First-principles data

[r2SCAN on HSE06 geometries] ordered Hf0.5Zr0.5O2 [Pc, No. 7], Si_Hf center, polar orthorhombic phase, Hf and Zr in alternate (001) planes, charge -1, spin 1/2, about C1 symmetry, nucleus: O with 1 Si at 1.69 Å and 2 Zr at 2.09 to 2.27 Å, 1.69 Å from the atom with the most spin (remark: in a test radical the isotropic part was over 25% off the all-electron value): isotropic ¹⁷O hyperfine coupling a = -36.1 MHz, axial ¹⁷O hyperfine coupling b (A∥ = a + 2b) = -6.28 MHz